Simulation summary

## nitrogen substituting for oxygen near the interface of amorphous SiO2 on amorphous InGaZnO4, 1.3 Å into the amorphous InGaZnO4 from interface 1
TASK results
remark: one site in one model; includes a wider rearrangement of the stack; an unsure charge correction; the same calculation in HSE06 missed its lab check
+5/0 trap level above the valence band edge of amorphous InGaZnO4: 1.14 eV
+5/-1 trap level above the valence band edge of amorphous InGaZnO4: 1.17 eV

## nitrogen substituting for oxygen near the interface of amorphous Al2O3 on amorphous InGaZnO4, 0.6 Å into the amorphous InGaZnO4 from interface 2, at a site bonded to 1 Al + 1 Ga + 1 In
HISS results
remark: one site in one model; the glass itself may hold the carrier; the same calculation in HSE06 missed its lab check
0/-1 trap level above the valence band edge of amorphous InGaZnO4: 2.91 eV